compound; case; method; remark; isotropic hyperfine constant A_iso of ¹¹⁵In [MHz]; weakest principal hyperfine coupling to the indium-115 nucleus [MHz]; principal ¹¹⁵In hyperfine coupling constant of intermediate magnitude [MHz]; ¹¹⁵In hyperfine interaction along the principal axis of strongest coupling [MHz]
amorphous phase of In-Ga-Zn-O with 1:1:2 cation stoichiometry; "In atom (neighbours O at 2.04, 2.12, 2.13, 2.30, 2.36 and 2.38 Å; nearest metal Zn at 2.99 Å; 3.72 Å from the defect) at an O vacancy (charge +1; the missing O was bonded to 1 In and 3 Zn; nearest metals Zn at 1.9 Å, In at 1.9 Å, Zn at 2.3 Å, Zn at 2.5 Å and Zn at 3.5 Å)"; LAK on r2SCAN geometries; "not checked against measurements; a learned potential made the glass; the isotropic part lacks core polarization; this form is never the stable one in HSE06"; 11.6; 10.1; 10.7; 14.0
amorphous indium gallium oxide with an atomic In:Ga ratio of 3:1; "In atom (neighbours O at 2.07, 2.13, 2.15, 2.21, 2.27 and 2.43 Å; nearest metal Ga at 2.94 Å; 4.46 Å from the defect) at an O vacancy holding one H (charge 0; as H on metal; the missing O was bonded to 2 In and 1 Ga; nearest metals In at 2.0 Å, In at 2.1 Å, In at 3.4 Å, In at 3.5 Å and In at 3.7 Å)"; HSE06 on r2SCAN geometries; "not checked against measurements; a learned potential made the glass; this method's Ga and In couplings were 30 to 70% too small in two measured radicals; the isotropic part lacks core polarization; this form is never the stable one in HSE06"; 39.9; 38.2; 38.7; 42.7